## Zn2CuAl2Te6 [P1]
PET-OMat-S (machine-learned potential) results
transverse speed of sound in a polycrystal: 1.659 km/s
elastic Debye temperature: 177.2 K

## (110)-oriented Sn<sub>2</sub>ZnAg<sub>6</sub> surface [No. 71], 8.5 Å thick film
PET-OMat-S (machine-learned potential) results
surface energy: 0.4 J/m²

## karelianite (V<sub>2</sub>O<sub>3</sub>), (11-20) surface plane, 7.2 Å thick film
HSE06 hybrid DFT results
remark: doubtful
calculated band gap: 1.0 eV
experiment: bulk V2O3 (phase not stated): band gap = 0.6 eV (approximate, insulating phase below about 150 K)

## (100)-oriented ZnTa<sub>2</sub>Ti<sub>2</sub> surface [No. 69], 5.2 Å thick film
DFT (PBEsol) results
work function: 3.8 eV

## ordered Zn<sub>0.75</sub>Cd<sub>0.25</sub>Se<sub>2</sub> [No. 148]
DFT (PBEsol) results
density: 6.149 g/cm³
mean distance to the nearest neighbour: 2.470 Å
lattice constant a: 8.938 Å
lattice constant c: 11.01 Å
mean distance from Cd to its 6 nearest neighbours: 2.777 Å
mean distance from Zn to its 6 nearest neighbours: 2.627 Å

## RuK<sub>2</sub>F<sub>2</sub>Cl<sub>4</sub> [No. 12], Ca atom occupying a K lattice site, on 1 of 8 sublattice sites
HSE12 results
calculated gap between filled and empty levels: 0.912 eV
net spin moment of the cell: 7 μB
largest spin moment on one atom: 1.394 μB

## AlNiTa<sub>4</sub> [No. 124], Sn atom occupying an Al lattice site, on 1 of 4 sublattice sites
DFT (PBEsol) results
density of states within about 0.4 eV of the Fermi level: 0.734 states/eV per atom

## CdRb<sub>3</sub>KP<sub>2</sub> [No. 160]
DFT (PBEsol) results
longitudinal speed of sound in a polycrystal: 2.979 km/s
transverse speed of sound in a polycrystal: 1.600 km/s
elastic Debye temperature: 157.9 K

## anti-Th3P4-type Yb<sub>4</sub>As<sub>3</sub>, Lu atom occupying an Yb lattice site, on 1 of 16 sublattice sites
PET-OMat-S (machine-learned potential) results
substitution energy: 0.1 eV

## Ta2GaC MAX phase [P63/mmc], Co substituting for Ta, 1 in 16
PET-OMat-S (machine-learned potential) results
substitution energy: 1.8 eV

## (10-10)-oriented Ga<sub>6</sub>Cu<sub>3</sub>La<sub>2</sub> surface [No. 189], 19.7 Å thick film
HISS results
remark: doubtful: it includes the strain energy of another functional's geometry
surface energy: 1.2 J/m²

## (11-20)-oriented layered hexagonal MoMgN<sub>2</sub> surface, 7.2 Å thick film
DFT (PBEsol) results
surface energy: 3.4 J/m²

## In<sub>3</sub>Rh<sub>2</sub>Hf<sub>3</sub> [No. 157]
DFT (PBEsol) results
density of states within about 0.4 eV of the Fermi level: 0.461 states/eV per atom

## Sb<sub>2</sub>AsTe<sub>2</sub> [No. 12]
r2SCAN-L results
remark: doubtful: it includes the strain energy of another functional's geometry
formation energy: 0.0 eV per atom

## Si4Ge3Sn [Cmm2], Co substituting for Si (next to 1 Ge, 2 Si and 1 Sn), 1 in 16
CAM-B3LYP results
remark: doubtful: the moment doesn't fit the electron count, so bands are partly filled on this k-mesh
calculated gap between filled and empty levels: 0.000 eV
net spin moment of the cell: 1.5 μB
largest spin moment on one atom: 1.813 μB

## CuAgSr<sub>6</sub> [No. 163]
r2SCAN meta-GGA results
density of states within about 0.4 eV of the Fermi level: 0.892 states/eV per atom